Compound, Symmetry, Method, Result
Co₅KSe₈, "C2/m, no. 12", r²SCAN shifted to the HSE06 gap, static index of refraction (electronic only) 4.58; high-frequency dielectric constant 21.0; 589 nm refractive index 3.10; double refraction at long wavelengths 0.725; 589 nm birefringence 0.846; direct absorption edge (α = 1 μm⁻¹) 0.96 eV
Br₆KNpTl₂, "P2₁/c, no. 14", r²SCAN+rVV10 shifted to the HSE06 gap, static index of refraction (electronic only) 1.86; high-frequency dielectric constant 3.48; 589 nm refractive index 1.91; double refraction at long wavelengths 0.050; 589 nm birefringence 0.056; Abbe number Vd 30
Ti3OCl7, Cm, r²SCAN+U+rVV10 shifted to the HSE06 gap, static index of refraction (electronic only) 1.95; high-frequency dielectric constant 3.80; 589 nm refractive index 2.01; double refraction at long wavelengths 0.132; 589 nm birefringence 0.165; direct absorption edge (α = 1 μm⁻¹) 2.64 eV
CrMg₂S₈Sc₃, "R3̄m, no. 166", r²SCAN shifted to the HSE06 gap, static index of refraction (electronic only) 2.43; high-frequency dielectric constant 5.92; 589 nm refractive index 2.61; double refraction at long wavelengths 0.020; 589 nm birefringence 0.027; Abbe number Vd 8.8
AgInSnTe₄, "I4̄, no. 82", r²SCAN shifted to the HSE06 gap + SOC, static index of refraction (electronic only) 3.22; high-frequency dielectric constant 10.4; 589 nm refractive index 3.73; double refraction at long wavelengths 0.014; 589 nm birefringence 0.011; direct absorption edge (α = 1 μm⁻¹) 1.18 eV
Br₂Cs₂K₂O, "I4/mmm, no. 139", r²SCAN+rVV10 shifted to the HSE06 gap, static index of refraction (electronic only) 1.67; high-frequency dielectric constant 2.80; 589 nm refractive index 1.72; double refraction at long wavelengths 0.104; 589 nm birefringence 0.141; direct absorption edge (α = 1 μm⁻¹) 2.69 eV
Ba₂Cu₂InO₇Y, "P4/mmm, no. 123", r²SCAN shifted to the HSE06 gap, static index of refraction (electronic only) 2.24; high-frequency dielectric constant 5.01; 589 nm refractive index 2.41; double refraction at long wavelengths 0.316; 589 nm birefringence 0.491; Abbe number Vd 7.1
Na₂O₄SrTh, "P2/m, no. 10", r²SCAN shifted to the HSE06 gap, static index of refraction (electronic only) 1.81; high-frequency dielectric constant 3.27; 589 nm refractive index 1.84; double refraction at long wavelengths 0.098; 589 nm birefringence 0.106; Abbe number Vd 38
AtK₄O₅, "I4, no. 79", r²SCAN shifted to the HSE06 gap, static index of refraction (electronic only) 1.84; high-frequency dielectric constant 3.40; 589 nm refractive index 1.89; double refraction at long wavelengths 0.162; 589 nm birefringence 0.414; direct absorption edge (α = 1 μm⁻¹) 1.78 eV
Ba₈In₈O₁₉, "Cm, no. 8", r²SCAN shifted to the HSE06 gap, static index of refraction (electronic only) 2.04; high-frequency dielectric constant 4.17; 589 nm refractive index 2.14; double refraction at long wavelengths 0.059; 589 nm birefringence 0.094; direct absorption edge (α = 1 μm⁻¹) 2.80 eV
C₉H₆N₂O₂S, "P1̄, no. 2", r²SCAN+rVV10 shifted to the HSE06 gap, static index of refraction (electronic only) 1.95; high-frequency dielectric constant 3.80; 589 nm refractive index 2.09; double refraction at long wavelengths 0.785; 589 nm birefringence 1.060; direct absorption edge (α = 1 μm⁻¹) 3.02 eV
Rb2CoTiS4, Fddd, r²SCAN+rVV10 shifted to the HSE06 gap, static index of refraction (electronic only) 2.07; high-frequency dielectric constant 4.29; 589 nm refractive index 2.18; double refraction at long wavelengths 0.307; 589 nm birefringence 0.420; Abbe number Vd 10